ZrCu2Bi2O4Se2 in I4/mmm / r²SCAN / r²SCAN bandgap excluding SOC 0.60 eV
CaAsO3 in P1 / r²SCAN / r²SCAN bandgap excluding SOC 3.33 eV